Calculated properties

thermal ALD of MoSi2 on Mo/Si-terminated tetragonal MoSi2(110) from Mo(N(CH3)2)4, then Si3H8 (doses: 10 Pa for 2 s then 100 Pa for 10 s, with 5 s purges) was studied in a mean-field microkinetic model on rev-vdW-DF2 (worse than guessing on published processes) (remark: this model missed its lab check; growth from the precursor alone may be false; the model has no sink for the precursor's carbon, so any that stays limits growth; saturation is unsure, as dense layers rebuild the surface; unlimited, CVD-like growth from an endless supply of gas, with solid C favoured; the precursor alone deposits more if its residues can form a compound; not yet steady), where its net growth per cycle (GPC) of Mo at 300 °C equals 0.95 atoms/nm² and its net growth per cycle (GPC) of Si at 300 °C equals 1.9 atoms/nm².
Mo thermal ALD on Mo(111) (precursor: Mo(allyl)Cp(CO)2, reactant: N2H4) (doses: 10 Pa for 2 s then 100 Pa for 10 s, with 5 s purges) was studied in a mean-field microkinetic model on rev-vdW-DF2 (worse than guessing on published processes) (remark: this model missed its lab check; the precursor already loosens a ligand as it lands; the model has no sink for the precursor's carbon, so any that stays limits growth; saturation is unsure, as dense layers rebuild the surface; no growth of Mo, with solid C favoured; that may be false, as this functional puts deposition too far uphill), where its net growth per cycle (GPC) of Mo at 100 °C equals 0.00 atoms/nm² and its net growth per cycle (GPC) of Mo at 200 °C equals 0.00 atoms/nm².